Computed values

| formula | symmetry | system | theory | remark | result |
|---|---|---|---|---|---|
| WMo₆ | R-3m | - | HSE06 | - | theoretical E_g 0.0 eV |
| In2Al5N4As3 | R3m | - | GAM | - | enthalpy of formation 0.0 eV atom⁻¹ |
| MgCdZn₂Se₃S | Cm | - | PBEsol | - | average volume per atom 24 Å³ per atom |
| CoCuCrS₄ | P222 | - | rVV10 | - | excess enthalpy over a mechanical mixture of P-42m Cu₂CrS₄ and P-42m Co₂CrS₄ 6.681 meV atom⁻¹; ν_VRH 0.299 |
| CdBe2S2Se | C222 | - | HSE06 | - | theoretical E_g 2.3 eV |
| Ba₂HfS₂Se₂ | I4/mmm | - | SG4 | without LO-TO splitting | highest Γ-point phonon frequency 363 cm-1 |
| NiPtAl2 | Fm-3m | - | HSE06 | - | lowest Γ-point phonon frequency excluding acoustic modes (imaginary reported as negative) 116.4 cm-1 |
| SrCa₃S₄ | P4/mmm | +1.5% axial strain along [110] at fixed cross-section | vdW-DF2 | without LO-TO splitting | highest Γ-point phonon frequency 278 cm-1 |
| Nb₄S₇Se | Cm | - | HSE06+D3(BJ) | - | electronic density of states near the Fermi level (within about 0.4 eV) 0.441 states/eV per atom |
| CuCoS₂ | P2₁/m | - | GW (G0W0 from HSE06) | - | theoretical E_g 1.8 eV |
| RbNaCu₂Se₂ | P-3m1 | - | r²SCAN | - | theoretical E_g 0.5 eV |
| Ta₅NbN₆ | P-6 | - | r²SCAN | - | basal-plane ρ_e-ph at 300 K 14.47 uOhm cm; ρ_ph(300 K) along c 13.04 uOhm cm; electron-phonon coupling parameter 0.119; electron mean free path (EMFP) at 300 K 30.67 nm |
| lanthanum lutetium oxide | Pnma | - | HSE06 | - | lowest Γ-point phonon frequency excluding acoustic modes (imaginary reported as negative) 74.48 cm-1 |
| Li₂SiSe₃ | Imm2 | - | LDA | - | harmonic mean of the directional hole effective masses 0.834 m₀ |
| cotunnite-type calcium hydride | Pnma | - | r²SCAN | without LO-TO splitting | highest Γ-point phonon frequency 1170 cm-1 |
| Mg₃ZnO₂S₂ | Pmm2 | - | HSE06 | - | maximum zone-centre phonon frequency ω_max of the modelled cell 605.6 cm-1 |
| Pt₂SeS | Fmmm | uniaxial strain ε = -2.25% along [100] | r²SCAN | - | lowest Γ-point phonon frequency excluding acoustic modes (imaginary reported as negative) 74.98 cm-1 |
| TiTa₂W₃ | Amm2 | - | AM05 | - | electronic density of states near the Fermi level (within about 0.2 eV) 0.944 states/eV per atom |
| CaAl₂C₂ | P-3m1 | - | LDA | without LO-TO splitting | highest Γ-point phonon frequency 611 cm-1 |
| La₂GeSi | Amm2 | - | HSE12 | - | electronic density of states near the Fermi level (within about 0.2 eV) 0.580 states/eV per atom; avg. Fermi velocity v_F 3.949 10⁵ m/s |
| V₃MoRu₂ | P4/mmm | - | r²SCAN | - | electronic density of states near the Fermi level (within about 0.2 eV) 0.905 states/eV per atom; directionally averaged bare plasma frequency 4.041 eV; intraband plasma frequency ω_p (E ∥ ab) 4.217 eV; Drude plasma energy ħω_p along the c axis 3.665 eV; (ρλ)_avg over directions 10.73 10⁻¹⁶ Ω m²; resistivity–mean free path product in the basal plane 9.617 10⁻¹⁶ Ω m² |
| CdZn₃Se₂Te₂ | Pm | -2.4% isotropic strain within the (010) plane | PET-MAD-S 1.6 (machine-learned potential) | - | average volume per atom 26 Å³ per atom |
| Sc₆RhP₂ | P-62m | - | N12 | - | average volume per atom 18 Å³ per atom |
| Ba2YAsO6 | Fm-3m | - | r²SCAN | doubtful | harmonic mean of the directional hole effective masses 1.458 m₀ |
| K2ScSbS4 | P2/m | - | r²SCAN | - | average volume per atom 25 Å³ per atom |
| Mg₃ZnO₄ | Pmmm | under an applied pressure of 4 GPa | HSE06 | - | theoretical direct band gap 5.538 eV |
| BaCdGa2Al | I-4m2 | - | optPBE-vdW | - | average volume per atom 25 Å³ per atom |
| Ag₃AlGa₂S₆ | P31m | - | HSE06 | - | enthalpy of formation -0.6 eV atom⁻¹ |
| ZrOsIrAl | F-43m | - | r²SCAN | - | lowest Γ-point phonon frequency excluding acoustic modes (imaginary reported as negative) 174.2 cm-1; mean phonon thermal conductivity κ_ph at a temperature of 300 K 18.41 W/(m·K); directionally averaged lattice thermal conductivity at 300 K without isotope scattering 19.07 W/(m·K) |
| Sr₂AgAl | Amm2 | - | BEEF-vdW | - | average volume per atom 34 Å³ per atom |
| AlSiCN | P3m1 | under an applied pressure of 8 GPa | PBEsol | without LO-TO splitting | highest Γ-point phonon frequency 828 cm-1 |
| LaPdSi | P-6m2 | uniaxial strain ε = +1.2% along [1-100] | AM05 | - | average volume per atom 22 Å³ per atom |